Calculated properties

model of the native oxide film on cobalt, wurtzite CoO(0001) with bridging OH at a surface density of 5.7 nm⁻², reaction O-H* + Ru(dmbd)(CO)3 → O-Ru(CO)3(dmbd·H)* (Ru(dmbd)(CO)3 = tricarbonyl(2,3-dimethylbutadiene)ruthenium), 1.40 nm² slab cell, gas phase at 10 Pa by transition-state theory on rev-vdW-DF2//r²SCAN+rVV10 (remark: this method missed its lab check on sticking probabilities; a lower path may exist; the product can fall back, so it assumes a further step that takes 1 s; this method nearly closes the oxide's gap; with estimated vibrations) → base-10 logarithm of the per-site net rate in s⁻¹ at 150 °C, assuming no competing reactions -15.3, base-10 logarithm of the per-site net rate in s⁻¹ at 250 °C, assuming no competing reactions -12.8, base-10 logarithm of the per-site net rate in s⁻¹ at 350 °C, assuming no competing reactions -11.7, base-10 logarithm of the per-site net rate in s⁻¹ at 450 °C, assuming no competing reactions -12.0
Ru (0001), bare, reaction HfCp(NMe2)3 → Hf(C5H5)(NMe2)2* + NMe2* (HfCp(NMe2)3 = (cyclopentadienyl)tris(dimethylamido)hafnium) at a full inhibitor layer of butanoic acid (bound by nPrCOOH → C4H7O2* + ½ H2; 6.3 per nm²), 1.57 nm² slab cell, gas phase at 10 Pa by transition-state theory on optB88-vdW//r²SCAN+rVV10 (remark: not checked against measurements; a surface atom is drawn up, over an unknown barrier; an inhibitor lifts off the surface, over an unknown barrier; from a constrained structure, not a true saddle; includes a rearrangement of the surface; its electronic state is in doubt; the final products' energy is unknown; the inhibitors move aside, over an unknown barrier; with estimated vibrations) → base-10 logarithm of the per-site net rate in s⁻¹ at 150 °C, assuming no competing reactions -67.0, base-10 logarithm of the per-site net rate in s⁻¹ at 250 °C, assuming no competing reactions -55.6, base-10 logarithm of the per-site net rate in s⁻¹ at 350 °C, assuming no competing reactions -47.7
OH- and NH-terminated β-Si$_3$N$_4$(0001) (6.0 OH/nm², 6.0 NH/nm²), reaction C4H12NSi* + H2O → C4H13NOSi + H* at a full inhibitor layer of bis(dimethylamino)dimethylsilane (bound by SiMe2(NMe2)2 + H* → SiC4H12N* + C2H7N; 2.0 per nm²), 1.50 nm² slab cell, gas phase at 10 Pa by transition-state theory on ωB97M-V//r²SCAN+rVV10 (remark: r2SCAN+rVV10 missed its lab check on layers' densities and losses; the slab has a lower form) → base-10 logarithm of the per-site net rate in s⁻¹ at 150 °C, assuming no competing reactions -14.9, base-10 logarithm of the per-site net rate in s⁻¹ at 250 °C, assuming no competing reactions -12.2, base-10 logarithm of the per-site net rate in s⁻¹ at 350 °C, assuming no competing reactions -10.3, base-10 logarithm of the per-site net rate in s⁻¹ at 450 °C, assuming no competing reactions -9.0
W (110), bare, reaction [C6H5N3]* + Mo(CO)6 → [C6H5N3]Mo(CO)5* + CO at a full inhibitor layer of benzotriazole (bound by benzotriazole → C6H5N3*; 2.0 per nm²), 1.48 nm² slab cell, gas phase at 10 Pa by transition-state theory on r²SCAN+rVV10 (remark: not checked against measurements; with estimated vibrations) → base-10 logarithm of the per-site net rate in s⁻¹ at 150 °C, assuming no competing reactions -10.4, base-10 logarithm of the per-site net rate in s⁻¹ at 250 °C, assuming no competing reactions -8.9, base-10 logarithm of the per-site net rate in s⁻¹ at 350 °C, assuming no competing reactions -7.9